Computed values

formula & system & method & remark & result \\
\hline
V_O with added S near the a-SiO2/a-InGaZnO4 interface (model 2) & 1.3 angstroms inside the InGaZnO4 (amorphous) from interface 2 & HISS & one site in one model; includes a wider rearrangement of the stack; its depth differs with its charge; the same calculation in HSE06 missed its lab check & defect level (+2/0) above EV of a-InGaZnO4 2.40 eV \\
an O vacancy with added N near the interface of amorphous Al2O3 on amorphous InGaZnO4 & 0.7 Å into the amorphous InGaZnO4 from interface 2 & DFT-r2SCAN & one site in one model; one charge is only metastable; the glass itself may hold the carrier; the same calculation in HSE06 missed its lab check & defect level (0/-1) above EV of a-InGaZnO4 1.52 eV \\